We ran r²SCAN on Hf6AlBi2 (P-62m) and found that its mean Bader basin volume (Hf) is 19.2 Å³, its mean Bader basin volume (Al) is 20.4 Å³ and its mean Bader basin volume (Bi) is 32.3 Å³.
When CsRbSiTe2Se (C2/m) is calculated with r2SCAN+rVV10, the mean Bader basin volume (Cs) is 41.5 Å³, the mean Bader basin volume (Rb) is 30.4 Å³, the mean Bader basin volume (Si) is 13.3 Å³, the mean Bader basin volume (Te) is 56.0 Å³ and the mean Bader basin volume (Se) is 40.9 Å³.
When Ta3NbFe8 (#160) is calculated with r²SCAN, the mean Bader basin volume (Ta) is 15.4 Å³, the mean Bader basin volume (Nb) is 14.7 Å³ and the mean Bader basin volume (Fe) is 12.6 Å³.
We ran r²SCAN on CaMgAu (#129) and found that its mean Bader basin volume (Ca) is 15.7 Å³, its mean Bader basin volume (Mg) is 7.8 Å³ and its mean Bader basin volume (Au) is 48.2 Å³.